Calculations on ZnNa4As2 (space group R-3m, rhombohedral) with r2SCAN+rVV10 yield a distance to the next valence band of 0.00 eV.
With r2SCAN+rVV10, we obtain for GaF3·3H2O (space group R3m, rhombohedral) a distance to the next valence band of 0.00 eV.
With r2SCAN+rVV10, we obtain for RbK2Ag3Bi2 (space group R-3m) a distance to the next valence band of 0.00 eV.
Calculations on C12H12N2O4S2 (space group C2/c, monoclinic) with r2SCAN+rVV10 yield a distance to the next valence band of 0.00 eV.
Calculations on MgSr2SbAs (space group Cmc2_1, orthorhombic) with r2SCAN+rVV10 yield a distance to the next valence band of 0.15 eV.
Calculations on Rb2BrF (space group P4/nmm, tetragonal) with r2SCAN+rVV10 yield a distance to the next valence band of 0.00 eV.
With r2SCAN+rVV10, we obtain for SnK4SiS6 (space group P1, triclinic) a distance to the next valence band of 0.01 eV.
With r2SCAN+rVV10, we obtain for C14H10O4Sn (space group P-1, triclinic) a distance to the next valence band of 0.01 eV.
With r2SCAN, we obtain for NH4CaCl3 (space group Pmc2_1, orthorhombic) a distance to the next valence band of 0.01 eV.
Calculations on NaCs2AsBr6 (space group Fm-3m, cubic) with r2SCAN+rVV10 yield a distance to the next valence band of 0.21 eV.
Calculations on HfNa2I6 (space group R-3, rhombohedral) with r2SCAN+rVV10 yield a distance to the next valence band of 0.11 eV.
With r2SCAN, we obtain for Sc2CaS4 (space group Cmcm, orthorhombic) a distance to the next valence band of 0.06 eV.